Calculated properties

Na₂Cu₂BrClI₂ (P3m1), (2,2) superlattice
functional: B1WC
calculated band gap E_g: 2.49 eV

Te₂As₂S, freestanding sheet
functional: sX-LDA
calculated band gap E_g: 1.12 eV